DFT results

compound	symmetry	system	theory	remark	calculated band-gap energy [eV]	expt.
monoclinic Cu$_{2}$GaInO$_{16}$W$_{4}$	C2, monoclinic	-	DFT-HSE06	-	2.18	-
Cd2Zn3O5	R3m	-	DFT-HSE06	-	1.49	Cd0.4Zn0.6O (alloy, wurtzite, P63mc): optical gap 2.95 eV (direct, electrodeposited polycrystalline film, optical transmission)
rhombohedral BrCsF$_{2}$	R-3m, rhombohedral	biaxially strained by +1.5% in the (0001) plane	r²SCAN+D3(BJ)	-	3.54	-
monoclinic GeZr	P2$_{1}$/m, monoclinic	-	DFT-HSE06	-	0.00	GeZr (Pnma): band gap 0 eV (metallic, no gap)
monoclinic GeIn$_{2}$PbTe$_{2}$	Cm, monoclinic	ε$_{biax}$ = +3% in the (001) plane, all other strains zero	vdW-DF3-opt2	-	0.00	-
orthorhombic Co$_{3}$HfIn$_{3}$Zn$_{3}$Zr$_{2}$	Imm2, orthorhombic	biaxially strained by +1.5% in the (001) plane	DFT-HSE06	doubtful: the gap is so narrow that the bands may be crossed or inverted	0.11	-
Na3SeF	Pm-3m	-	DFT-r2SCAN	-	3.02	-
cubic NiTi$_{2}$W	Fm-3m, cubic	+1.5% strain along [001], no Poisson relaxation	DFT-PBEsol	-	0.00	-
rhombohedral Cu$_{3}$InO$_{2}$	R-3m, rhombohedral	pressurized to 10 GPa	DFT-HSE06	-	0.00	-
rhombohedral Pd$_{3}$Si$_{2}$	R-3m, rhombohedral	ε$_{biax}$ = +2.4% in the (0001) plane, all other strains zero	DFT-PBEsol	-	0.00	-
InSbSe3	P21/m	-	HSE06+D3(BJ)	-	0.20	InSbSe3 (α, orthorhombic): band gap 1.1 eV
tetragonal AsSiTe$_{2}$Zr$_{2}$	P-4m2, tetragonal	biaxially strained by +1.5% in the (001) plane	HSE06+D3(BJ)	doubtful: it relaxed to a cell whose proportions differ from the given one's by over 8%	0.00	-
cubic InNiSn	F-43m, cubic	-	DFT-HSE06	-	0.00	-
orthorhombic PbTe$_{5}$Zn$_{4}$	Imm2, orthorhombic	fixed HgZn$_{4}$Te$_{5}$ cell	HISS	-	1.56	-
Ba2AuP	Fm-3m	+1.5% biaxial strain in the (111) plane, other dimensions held	HISS+SOC	-	1.09	-
rhombohedral Pb$_{3}$S$_{3}$Se$_{2}$Sn$_{2}$	R3m, rhombohedral	pressurized to 0.5 GPa	MS0	doubtful: the cells may differ in a second way, such as a distortion that only some of them made, so their differences needn't come from the stated change	0.24	-
CaThBr6	C2/m	-	r²SCAN+rVV10	-	4.19	-
orthorhombic NiSc	Cmcm, orthorhombic	-	BEEF-vdW	-	0.00	-
B3N2As	I-4m2	-2.4% uniaxial strain along [001]	DFT-HSE06	-	1.86	-
MnScAlS2Se2	P1	-	GW (G0W0@HSE06)	-	4.00	-
In2Ga2N3Sb	R3m	at 8 GPa	DFT-HSE06	-	0.00	-
triclinic Sb$_{2}$Se$_{3}$	P-1, triclinic	-	HSE06+D3(BJ)	-	1.60	Sb2Se3 (phase not stated): band gap 1.2 eV (direct, approximate)
rhombohedral MgN$_{2}$Ti	R-3m, rhombohedral	-	MGGAC	-	0.92	-
rhombohedral Pb$_{3}$Pt$_{2}$Se$_{2}$Te$_{3}$	R3m, rhombohedral	-	DFT-HSE06	-	0.00	-